Task: estimate the DD-r2SCAN result for the Be–O complex (Be_Si–Oᵢ) in 4H-silicon carbide in P6₃mc (lowest formation energy configuration for each q) (remark: not checked against measurements).
Answer: lowest principal value of the force dipole tensor at defect charge q = -2, Fermi level at the top of the valence band (positive when it dilates the crystal) 0.8 eV, intermediate principal double-force moment of the defect (elastic dipole, positive = expansive), charge -2, Fermi level at the top of the valence band 5.8 eV and most positive principal value of the elastic dipole tensor for charge state -2, Fermi level pinned at the VBM (positive for an expansive defect) 27.9 eV

Q: What does r2SCAN give for Cl on O's site next to Y on Al's site in alpha-Al2O3 in R-3c (in its lowest form at each charge) (remark: the supercell may bias an open shell's anisotropy; not checked against measurements)?
A: The lowest principal value of the force dipole tensor at defect charge q = +2, Fermi level at the top of the valence band (positive when it dilates the crystal) is 31.3 eV, the intermediate principal double-force moment of the defect (elastic dipole, positive = expansive), charge +2, Fermi level at the top of the valence band is 37.8 eV and the most positive principal value of the elastic dipole tensor for charge state +2, Fermi level pinned at the VBM (positive for an expansive defect) is 49.7 eV.

Task: estimate the r2SCAN result for vanadium replacing Sn in rutile tin dioxide (lowest formation energy configuration for each q) (remark: the supercell may bias an open shell's anisotropy; not checked against measurements).
Answer: algebraically smallest eigenvalue of Pij, the elastic dipole tensor, in the 0 charge state (positive if the crystal expands) -10.1 eV, second-largest principal component of the elastic dipole tensor for charge state 0 (positive if the defect expands the lattice) -9.0 eV and elastic dipole tensor, max. principal value (q = 0, > 0 for expansion) -8.2 eV

Task: estimate the PBEsol result for S replacing Ta (STa) in rock-salt tantalum carbide in Fm3̄m (remark: not checked against measurements).
Answer: lowest principal elastic dipole moment (positive sign: defect expands the lattice) -2.8 eV, second-largest principal component of the elastic dipole tensor (positive if the defect expands the lattice) -2.8 eV and elastic dipole tensor, max. principal value (> 0 for expansion) -0.4 eV

Task: estimate the r2SCAN result for Ti on B's site in cubic BAs in F-43m (in its lowest form at each charge) (remark: not checked against measurements).
Answer: algebraically smallest eigenvalue of Pij, the elastic dipole tensor, in the 0 charge state (positive if the crystal expands) 17.0 eV, second-largest principal component of the elastic dipole tensor for charge state 0 (positive if the defect expands the lattice) 17.0 eV and elastic dipole tensor, max. principal value (q = 0, > 0 for expansion) 21.0 eV

Task: estimate the DD-r2SCAN result for the Ge–vacancy complex (GeSi–VSi) in alpha-quartz silica in P3₂21 (lowest formation energy configuration for each q) (remark: depends on the cell's size; the supercell may bias an open shell's anisotropy; not checked against measurements).
Answer: lowest principal value of the force dipole tensor at defect charge q = -1, Fermi level at the top of the valence band (positive when it dilates the crystal) -28.7 eV, intermediate principal double-force moment of the defect (elastic dipole, positive = expansive), charge -1, Fermi level at the top of the valence band -10.2 eV and most positive principal value of the elastic dipole tensor for charge state -1, Fermi level pinned at the VBM (positive for an expansive defect) 8.8 eV

Task: estimate the r2SCAN result for the Mg–vacancy complex (MgGa–VGa) in zinc-blende gallium phosphide (lowest formation energy configuration for each q) (remark: the pair may not be bound; not checked against measurements).
Answer: lowest principal value of the force dipole tensor at defect charge q = -3, Fermi level at the top of the valence band (positive when it dilates the crystal) -10.2 eV, intermediate principal double-force moment of the defect (elastic dipole, positive = expansive), charge -3, Fermi level at the top of the valence band -0.1 eV and most positive principal value of the elastic dipole tensor for charge state -3, Fermi level pinned at the VBM (positive for an expansive defect) 0.3 eV

Q: What does PBEsol give for the Re–vacancy complex (ReTa–VTa) in WC-type tantalum nitride (lowest-energy structure on the migration pathway) (remark: a rival form or path lies close; not checked against measurements)?
A: The lowest principal elastic dipole moment (positive sign: defect expands the lattice) is -25.0 eV, the second-largest principal component of the elastic dipole tensor (positive if the defect expands the lattice) is -11.0 eV and the elastic dipole tensor, max. principal value (> 0 for expansion) is -7.6 eV.

Task: estimate the HSE06 result for the Cd–Ga complex (Cd_Ga–Gaᵢ) in wurtzite gallium nitride in P6₃mc (lowest formation energy configuration for each q) (remark: not checked against measurements).
Answer: algebraically smallest eigenvalue of Pij, the elastic dipole tensor, in the 0 charge state (positive if the crystal expands) 21.6 eV, second-largest principal component of the elastic dipole tensor for charge state 0 (positive if the defect expands the lattice) 27.2 eV and elastic dipole tensor, max. principal value (q = 0, > 0 for expansion) 46.6 eV

Task: estimate the DD-r2SCAN result for the Zr–Zr complex (ZrY–ZrY) in cubic yttrium oxide in Ia3̄ (lowest formation energy configuration for each q) (remark: not checked against measurements).
Answer: algebraically smallest eigenvalue of Pij, the elastic dipole tensor, in the 0 charge state (positive if the crystal expands) -13.1 eV, second-largest principal component of the elastic dipole tensor for charge state 0 (positive if the defect expands the lattice) -8.3 eV and elastic dipole tensor, max. principal value (q = 0, > 0 for expansion) -6.5 eV

Task: estimate the HSE06 result for the Al–C complex (AlSi–CSi) in β-silicon nitride in P6₃/m (lowest formation energy configuration for each q) (remark: the pair may not be bound; the supercell may bias an open shell's anisotropy; not checked against measurements).
Answer: lowest principal value of the force dipole tensor at defect charge q = -2, Fermi level at the top of the valence band (positive when it dilates the crystal) -6.9 eV, intermediate principal double-force moment of the defect (elastic dipole, positive = expansive), charge -2, Fermi level at the top of the valence band -1.6 eV and most positive principal value of the elastic dipole tensor for charge state -2, Fermi level pinned at the VBM (positive for an expansive defect) 15.9 eV

Task: estimate the HSE06 result for the Cl–vacancy complex (ClS–VS) in zinc-blende ZnS (lowest formation energy configuration for each q) (remark: the pair may not be bound; not checked against measurements).
Answer: lowest principal value of the force dipole tensor at defect charge q = +3, Fermi level at the top of the valence band (positive when it dilates the crystal) 15.5 eV, intermediate principal double-force moment of the defect (elastic dipole, positive = expansive), charge +3, Fermi level at the top of the valence band 16.3 eV and most positive principal value of the elastic dipole tensor for charge state +3, Fermi level pinned at the VBM (positive for an expansive defect) 16.4 eV

Task: estimate the HSE06 result for the Ta interstitial (Taᵢ) in cubic boron nitride (lowest-energy structure on the migration pathway) (remark: not checked against measurements).
Answer: lowest principal value of the force dipole tensor at defect charge q = +2, Fermi level at the top of the valence band (positive when it dilates the crystal) 44.4 eV, intermediate principal double-force moment of the defect (elastic dipole, positive = expansive), charge +2, Fermi level at the top of the valence band 59.9 eV and most positive principal value of the elastic dipole tensor for charge state +2, Fermi level pinned at the VBM (positive for an expansive defect) 87.8 eV

Q: What does DD-r2SCAN give for the Al–N complex (AlMg–NO) in MgO (magnesium oxide) in Fm3̄m (lowest formation energy configuration for each q) (remark: the supercell may bias an open shell's anisotropy; not checked against measurements)?
A: The lowest principal value of the force dipole tensor at defect charge q = +1, Fermi level at the top of the valence band (positive when it dilates the crystal) is -3.6 eV, the intermediate principal double-force moment of the defect (elastic dipole, positive = expansive), charge +1, Fermi level at the top of the valence band is -1.0 eV and the most positive principal value of the elastic dipole tensor for charge state +1, Fermi level pinned at the VBM (positive for an expansive defect) is 2.6 eV.

Task: estimate the r2SCAN result for C on O's site next to Sr on Hf's site in HfZrO4 in Pc (an ordered alloy, in its lowest form at each charge) (remark: the supercell may bias an open shell's anisotropy; not checked against measurements).
Answer: lowest principal value of the force dipole tensor at defect charge q = -1, Fermi level at the top of the valence band (positive when it dilates the crystal) 16.2 eV, intermediate principal double-force moment of the defect (elastic dipole, positive = expansive), charge -1, Fermi level at the top of the valence band 23.2 eV and most positive principal value of the elastic dipole tensor for charge state -1, Fermi level pinned at the VBM (positive for an expansive defect) 28.8 eV

Task: estimate the r2SCAN result for the Mg–Sn complex (MgC–SnC) in cubic diamond (carbon) (lowest formation energy configuration for each q).
Answer: lowest principal value of the force dipole tensor at defect charge q = -1, Fermi level at the top of the valence band (positive when it dilates the crystal) 28.5 eV, intermediate principal double-force moment of the defect (elastic dipole, positive = expansive), charge -1, Fermi level at the top of the valence band 72.5 eV and most positive principal value of the elastic dipole tensor for charge state -1, Fermi level pinned at the VBM (positive for an expansive defect) 106.0 eV

Q: What does DD-r2SCAN give for B on Si's site next to Si on Hf's site in HfSiO4 in I41/amd (in its lowest form at each charge) (remark: the supercell may bias an open shell's anisotropy; not checked against measurements)?
A: The lowest principal value of the force dipole tensor at defect charge q = -2, Fermi level at the top of the valence band (positive when it dilates the crystal) is -8.8 eV, the intermediate principal double-force moment of the defect (elastic dipole, positive = expansive), charge -2, Fermi level at the top of the valence band is -3.1 eV and the most positive principal value of the elastic dipole tensor for charge state -2, Fermi level pinned at the VBM (positive for an expansive defect) is 0.2 eV.

Q: What does r2SCAN give for the Sr–Ta complex (SrZr–TaZr) in monoclinic zirconia (lowest formation energy configuration for each q) (remark: not checked against measurements)?
A: The lowest principal value of the force dipole tensor at defect charge q = -1, Fermi level at the top of the valence band (positive when it dilates the crystal) is 5.3 eV, the intermediate principal double-force moment of the defect (elastic dipole, positive = expansive), charge -1, Fermi level at the top of the valence band is 10.8 eV and the most positive principal value of the elastic dipole tensor for charge state -1, Fermi level pinned at the VBM (positive for an expansive defect) is 16.3 eV.

Q: What does DD-r2SCAN give for the Ag–In complex (AgZn–InZn) in wurtzite zinc oxide (lowest formation energy configuration for each q) (remark: not checked against measurements)?
A: The algebraically smallest eigenvalue of Pij, the elastic dipole tensor, in the 0 charge state (positive if the crystal expands) is 13.0 eV, the second-largest principal component of the elastic dipole tensor for charge state 0 (positive if the defect expands the lattice) is 14.9 eV and the elastic dipole tensor, max. principal value (q = 0, > 0 for expansion) is 15.0 eV.

Q: What does r2SCAN give for the vanadium interstitial in sinoite (disilicon dinitride oxide) (lowest-energy structure on the migration pathway) (remark: a rival form or path lies close; the supercell may bias an open shell's anisotropy; not checked against measurements)?
A: The lowest principal value of the force dipole tensor at defect charge q = +2, Fermi level at the top of the valence band (positive when it dilates the crystal) is -12.6 eV, the intermediate principal double-force moment of the defect (elastic dipole, positive = expansive), charge +2, Fermi level at the top of the valence band is -8.2 eV and the most positive principal value of the elastic dipole tensor for charge state +2, Fermi level pinned at the VBM (positive for an expansive defect) is -4.9 eV.

Q: What does DD-r2SCAN give for the S–vacancy complex (SN–VAl) in wurtzite aluminum nitride (lowest formation energy configuration for each q) (remark: not checked against measurements)?
A: The algebraically smallest eigenvalue of Pij, the elastic dipole tensor, in the 0 charge state (positive if the crystal expands) is 10.8 eV, the second-largest principal component of the elastic dipole tensor for charge state 0 (positive if the defect expands the lattice) is 15.2 eV and the elastic dipole tensor, max. principal value (q = 0, > 0 for expansion) is 18.0 eV.

Q: What does r2SCAN give for the Sn interstitial (Snᵢ) in zinc-blende indium phosphide in F4̄3m (lowest-energy structure on the migration pathway) (remark: a rival form or path lies close; this method missed its lab check)?
A: The algebraically smallest eigenvalue of Pij, the elastic dipole tensor, in the 0 charge state (positive if the crystal expands) is 6.9 eV, the second-largest principal component of the elastic dipole tensor for charge state 0 (positive if the defect expands the lattice) is 15.8 eV and the elastic dipole tensor, max. principal value (q = 0, > 0 for expansion) is 23.0 eV.

Task: estimate the r2SCAN result for Ir replacing Ga (IrGa) in β-gallium oxide (lowest formation energy configuration for each q) (remark: not checked against measurements).
Answer: algebraically smallest eigenvalue of Pij, the elastic dipole tensor, in the 0 charge state (positive if the crystal expands) 2.3 eV, second-largest principal component of the elastic dipole tensor for charge state 0 (positive if the defect expands the lattice) 5.0 eV and elastic dipole tensor, max. principal value (q = 0, > 0 for expansion) 6.2 eV

Q: What does r2SCAN give for the Nb–vacancy pair (NbAu–VAu) in fcc gold (lowest-energy structure on the migration pathway) (remark: the same calculation in PBEsol missed its lab check)?
A: The lowest principal elastic dipole moment (positive sign: defect expands the lattice) is -7.2 eV, the second-largest principal component of the elastic dipole tensor (positive if the defect expands the lattice) is -6.8 eV and the elastic dipole tensor, max. principal value (> 0 for expansion) is -6.8 eV.

Q: What does HSE06 give for the S–Cu complex (S_O–Cuᵢ) in baddeleyite-type hafnium oxide (lowest formation energy configuration for each q) (remark: not checked against measurements)?
A: The lowest principal value of the force dipole tensor at defect charge q = -1, Fermi level at the top of the valence band (positive when it dilates the crystal) is 14.0 eV, the intermediate principal double-force moment of the defect (elastic dipole, positive = expansive), charge -1, Fermi level at the top of the valence band is 23.7 eV and the most positive principal value of the elastic dipole tensor for charge state -1, Fermi level pinned at the VBM (positive for an expansive defect) is 36.3 eV.

Q: What does PBEsol give for the Ca interstitial (Caᵢ) in rutile germanium dioxide (lowest-energy structure on the migration pathway) (remark: a rival form or path lies close; not checked against measurements)?
A: The lowest principal value of the force dipole tensor at defect charge q = +2, Fermi level at the top of the valence band (positive when it dilates the crystal) is 25.5 eV, the intermediate principal double-force moment of the defect (elastic dipole, positive = expansive), charge +2, Fermi level at the top of the valence band is 32.9 eV and the most positive principal value of the elastic dipole tensor for charge state +2, Fermi level pinned at the VBM (positive for an expansive defect) is 45.0 eV.

Q: What does HSE06 give for the Au–Ga complex (AuSi–GaSi) in silicon-I (lowest formation energy configuration for each q)?
A: The lowest principal value of the force dipole tensor at defect charge q = +1, Fermi level at the top of the valence band (positive when it dilates the crystal) is 0.7 eV, the intermediate principal double-force moment of the defect (elastic dipole, positive = expansive), charge +1, Fermi level at the top of the valence band is 2.1 eV and the most positive principal value of the elastic dipole tensor for charge state +1, Fermi level pinned at the VBM (positive for an expansive defect) is 10.3 eV.

Q: What does r2SCAN give for As on Ga's site next to Be on Ga's site in zinc-blende GaAs in F-43m (in its lowest form at each charge)?
A: The lowest principal value of the force dipole tensor at defect charge q = -1, Fermi level at the top of the valence band (positive when it dilates the crystal) is -1.8 eV, the intermediate principal double-force moment of the defect (elastic dipole, positive = expansive), charge -1, Fermi level at the top of the valence band is -1.3 eV and the most positive principal value of the elastic dipole tensor for charge state -1, Fermi level pinned at the VBM (positive for an expansive defect) is 0.8 eV.

Q: What does DD-r2SCAN give for the vacancy–H complex (V_Sb–Hᵢ) in zinc-blende gallium antimonide (lowest formation energy configuration for each q) (remark: not checked against measurements)?
A: The algebraically smallest eigenvalue of Pij, the elastic dipole tensor, in the 0 charge state (positive if the crystal expands) is -14.7 eV, the second-largest principal component of the elastic dipole tensor for charge state 0 (positive if the defect expands the lattice) is -3.6 eV and the elastic dipole tensor, max. principal value (q = 0, > 0 for expansion) is 1.2 eV.

Q: What does r2SCAN give for the Zr–vacancy complex (ZrLa–VO) in A-type lanthanum oxide (lowest formation energy configuration for each q) (remark: not checked against measurements)?
A: The lowest principal value of the force dipole tensor at defect charge q = +1, Fermi level at the top of the valence band (positive when it dilates the crystal) is -6.7 eV, the intermediate principal double-force moment of the defect (elastic dipole, positive = expansive), charge +1, Fermi level at the top of the valence band is -4.8 eV and the most positive principal value of the elastic dipole tensor for charge state +1, Fermi level pinned at the VBM (positive for an expansive defect) is 0.0 eV.

Q: What does DD-r2SCAN give for the In–N complex (InGe–NGe) in germanium-I (lowest formation energy configuration for each q)?
A: The lowest principal value of the force dipole tensor at defect charge q = -1, Fermi level at the top of the valence band (positive when it dilates the crystal) is -6.6 eV, the intermediate principal double-force moment of the defect (elastic dipole, positive = expansive), charge -1, Fermi level at the top of the valence band is -4.5 eV and the most positive principal value of the elastic dipole tensor for charge state -1, Fermi level pinned at the VBM (positive for an expansive defect) is -4.5 eV.